DFT results

Task: estimate the r2SCAN meta-GGA result for Mn at the Σ13 (510) symmetric tilt grain boundary about [001] in bcc Mo (solute swapped for a Mo atom 1.6 Å from the plane of the boundary, one per 0.76 nm² of boundary area) (remark: this method missed its lab check).
Answer: solute segregation energy, referenced to a substitutional site in bulk Mo (negative values favour segregation) -0.01 eV

Q: What does RPBE give for Pb at the coincidence boundary between Mo (001) and TiN (001) (1 solute per 0.79 nm², 8:9 surface unit cell match, twist angle 45°, TiN strain -0.7% and -0.7%) (remark: not checked against measurements; an idealized interface, with no sites tried inside the TiN)?
A: The segregation energy at the most stable site, relative to a substitutional site in bulk Mo (negative = favorable segregation) is -1.70 eV.